First-principles data

tetragonal Ti2Fe (I4/mmm) (under biaxial strain of +1.5% in the (110) plane) was studied in r2SCAN, where its a-axis length equals 2.976 Å, its lattice parameter c equals 9.682 Å, its volumetric mass density equals 5.873 g/cm³, its mean distance to the closest neighbouring atom equals 2.539 Å, its d_min(Fe–first shell) equals 2.539 Å and its longest Fe–neighbour distance in the first coordination sphere equals 2.590 Å.
monoclinic C7H4Br2Se (P21/m) was studied in r2SCAN+D3(BJ), where its a-axis length equals 4.027 Å, its b equals 13.78 Å, its lattice parameter c equals 7.242 Å, its volumetric mass density equals 2.716 g/cm³, its mean distance to the closest neighbouring atom equals 1.321 Å and its β (conventional cell) equals 95.74 degrees.
Within PBEsol, tetragonal YMnNiP2 (I-4m2) is found to have an a-axis length of 3.764 Å, a lattice parameter c of 9.656 Å, a volumetric mass density of 6.421 g/cm³ and a mean distance to the closest neighbouring atom of 2.371 Å.
Within PBEsol, monoclinic CoPtCu5 (Cm) (under biaxial strain of +1% in the (001) plane) is found to have an a-axis length of 11.06 Å, a b of 2.637 Å, a lattice parameter c of 6.194 Å, a volumetric mass density of 11.31 g/cm³, a mean distance to the closest neighbouring atom of 2.485 Å and a d_min(Pt–first shell) of 2.531 Å.